Calculated properties

Task: estimate the HSE12 result for Cs2PtF4Cl2(100) (I4/mmm) (10.4 Å thin film).
Answer: ionization energy 8.13 eV

Q: What does SOGGA give for Ra2MgF6(100) (I4/mmm) (4.1 Å thin film)?
A: The ionization energy is 7.79 eV.

Q: What does DFT (LDA) give for Pb4S2SeTe(100) (C2/m) (14.0 Å thin film)?
A: The ionization energy is 5.46 eV.

Task: estimate the mBEEF result for Mg2Cd3Se2Te3(010) (Imm2) (8.9 Å thin film).
Answer: ionization energy 5.97 eV

Q: What does DFT-HSE06 give for NaO3Cl(110) (P2_13) (9.3 Å thin film)?
A: The ionization energy is 7.53 eV.

Q: What does HISS give for VNbO4(001) (C2/m) (18.7 Å thin film) (remark: doubtful: this k-mesh is coarse for a metal)?
A: The ionization energy is 6.48 eV.

Task: estimate the HISS result for a 2D form of ordered Zr0.5Ti0.5I2 (remark: doubtful).
Answer: ionization energy 4.55 eV

Q: What does DFT-PBEsol give for HgAsP(11-20) (R3m) (8.7 Å thin film)?
A: The ionization energy is 4.64 eV.

Task: estimate the MGGAC result for ordered In0.5Ga0.5Te(101) (I4/mcm) (10.4 Å thin film).
Answer: ionization energy 4.39 eV

Q: What does DFT-HSE06 give for Ga5N2P2As(100) (Imm2) (5.5 Å thin film)?
A: The ionization energy is 5.09 eV.

Task: estimate the DFT-r2SCAN result for the (11-20) surface of CsFeGaF6 (P312) (10.8 Å film).
Answer: ionization energy 4.34 eV

Q: What does DFT-r2SCAN give for Cd3Se2Te(010) (Fdd2) (19.8 Å thin film)?
A: The ionization energy is 5.80 eV.

Q: What does HISS give for Ba2HfSe4(100) (I4/mmm) (5.1 Å thin film)?
A: The ionization energy is 5.49 eV.

Q: What does DFT-PBEsol give for ordered Ba0.8Ca0.2Te(11-20) (R-3m) (9.6 Å thin film)?
A: The ionization energy is 4.11 eV.

Task: estimate the DFT-HSE06 result for substitutional selenium on the tellurium site (SeTe) (site 2 of 3) in a sheet of ordered MoS0.5Te1.5 (1 in every 18 substituted) (remark: doubtful).
Answer: ionization energy 5.62 eV

Task: estimate the BEEF-vdW result for a 2D form of Cu2ZrS3 (P2_1/m) (1-layer-thick film).
Answer: ionization energy 5.64 eV